Computed values

PBE run on CSi2 (space group C2/m, #12) finished: density of states within about 0.2 eV of the Fermi level = 0.194 states/eV per atom
PBEsol run on Ag2CuNbO4 (space group P-6m2), on the lattice of Na2CuNbO4 (remark: doubtful) finished: density of states within about 0.2 eV of the Fermi level = 0.295 states/eV per atom
LAK run on ZrV2N3 (space group I4/mmm) finished: density of states within about 0.2 eV of the Fermi level = 0.610 states/eV per atom
LDA+SOC run on LiGe (space group Immm, #71) finished: density of states within about 0.2 eV of the Fermi level = 0.171 states/eV per atom, mean Fermi velocity = 6.222 10⁵ m/s
WC run on L11 NiCu (space group R-3m, #166) (remark: doubtful) finished: density of states within about 0.2 eV of the Fermi level = 0.924 states/eV per atom
PBE run on Bi3N5 (space group Imm2, #44) (remark: doubtful) finished: density of states within about 0.2 eV of the Fermi level = 0.371 states/eV per atom
PBEsol run on Ti2NiZn (space group P4/mmm, #123), on the lattice of Mn2NiZn finished: density of states within about 0.2 eV of the Fermi level = 1.069 states/eV per atom, mean Fermi velocity = 2.334 10⁵ m/s
r²SCAN run on gamma′-Ni4N, -1% biaxial strain in the (110) plane finished: density of states within about 0.2 eV of the Fermi level = 1.264 states/eV per atom, spin polarisation near the Fermi level = -64.14 %, largest spin moment on one atom = 0.760 μB
PBE run on In4NP2As (space group Amm2, #38), at 8 GPa finished: density of states within about 0.2 eV of the Fermi level = 0.107 states/eV per atom
SCAN run on ordered Zr0.8Hf0.2N (space group R-3m, #166) finished: density of states within about 0.2 eV of the Fermi level = 0.315 states/eV per atom
PBE run on Al3Ti3C4 (space group P3m1, #156), on the lattice of Hf3Ti3C4 finished: density of states within about 0.2 eV of the Fermi level = 0.582 states/eV per atom
PBEsol run on Be3ZnO3Te (space group Pm, #6) finished: density of states within about 0.2 eV of the Fermi level = 0.081 states/eV per atom